Computed values

When a sheet of SnTeS4 in Pmn21 (3 layers) is calculated with r²SCAN+D3(BJ), the directional harmonic mean hole mass ⟨1/mh*⟩⁻¹ is 0.554 m0.
When the (10-10) face of Ir1 Mn5 in P-62m (11.3 Å thick film) is calculated with GGA-PBEsol, the DOS within ~0.2 eV of EF is 1.231 states/eV per atom.
When a neutral H interstitial in KNiIrCl6 in P312 (27-atom cell, from the pure elements) is calculated with optB88-vdW (remark: doubtful: it includes the strain energy of another functional's geometry), the defect formation energy is 0.60 eV.
We ran GGA-PBEsol on a neutral Sc vacancy in CaScCuS2Te in Cmcm (36-atom cell, from the pure elements) and found that its defect formation energy is 4.97 eV.